Simulation summary

Formula; Space group; Functional; Frequency of the lowest Γ-point optical mode (negative values denote imaginary frequencies) [1/cm]; Mean clamped-ion dielectric constant; Zero-frequency electronic refractive index (directional average)
TaLi3Se2Te2; Cmm2; PBEsol; 34.45; 4.013; 2.003